DFT results

L12 TiIr3(1 1 1) in #221 (6.6 Å film) was studied in PBEsol, where its density of states within about 0.2 eV of the Fermi energy equals 1.149 states/eV per atom. ZrNiCuAl(11-20) in #187 (8.3 Å film) was studied in PBEsol, where its density of states within about 0.2 eV of the Fermi energy equals 0.830 states/eV per atom.